First-principles data

compound	space group	functional	computed least direct gap [eV]	computed band gap with spin-orbit coupling [eV]
SrLaS₂F	P4/nmm	HSE06	1.13	1.09